[LAK on r2SCAN geometries] amorphous In-Ga oxide (In:Ga = 1:2), Ga atom (bonded to 5 O at 1.89 to 2.10 Å), defect-free, quenched sample 8 (remark: such values missed their lab check; a learned potential made the glass): quadrupole coupling C_Q of ⁷¹Ga = 22.0 MHz
[LAK on r2SCAN geometries] amorphous Ga2O3, Ga atom (neighbours O at 1.81, 1.84, 1.85 and 1.87 Å; nearest metal Ga at 3.02 Å; 3.94 Å from the defect) at an O vacancy (charge +2; the missing O was bonded to 3 Ga; nearest metals Ga at 2.4 Å, Ga at 2.5 Å, Ga at 2.7 Å, Ga at 3.1 Å and Ga at 3.7 Å) (remark: such values missed their lab check; a learned potential made the glass; includes a lasting rearrangement of the glass): quadrupole coupling C_Q of ⁷¹Ga = 9.9 MHz, field-gradient asymmetry η = 0.85
[r²SCAN] amorphous indium gallium zinc oxide with an atomic ratio of In:Ga:Zn = 1:4:1, Ga atom (bonded to 5 O; 3.49 Å from the defect) at an O vacancy holding two H (charge +2; as one H on metal and a hydroxyl; the missing O was bonded to 3 Ga and 1 Zn; nearest metals Ga at 1.8 Å, Ga at 2.0 Å, Ga at 2.4 Å, Zn at 2.7 Å and Ga at 3.5 Å) (remark: such values missed their lab check; a learned potential made the glass): quadrupole coupling C_Q of ⁷¹Ga = 16.0 MHz, field-gradient asymmetry η = 0.79
[LAK on r2SCAN geometries] amorphous gallium-zinc oxide (1:1 Ga:Zn), Ga atom (bonded to 4 O; 2.68 Å from the defect) at an O vacancy holding one H (charge +1; as H on metal; the missing O was bonded to 2 Ga and 1 Zn; nearest metals Ga at 1.8 Å, Ga at 2.7 Å, Zn at 3.0 Å, Zn at 3.5 Å and Ga at 3.6 Å) (remark: such values missed their lab check; a learned potential made the glass): quadrupole coupling C_Q of ⁷¹Ga = 33.2 MHz